First-principles data

## BeCd2ZnTe4 (space group R3m), +3% biaxial strain in the (0001) plane
rSCAN results
computed band gap: 1.41 eV

## cubic CdO (cadmium oxide) (space group Fm-3m, #225), uniaxially strained by -1.6% along [001]
HSE results
computed band gap: 0.85 eV
measured: unstrained CdO (Fm-3m): optical gap = 2.5 eV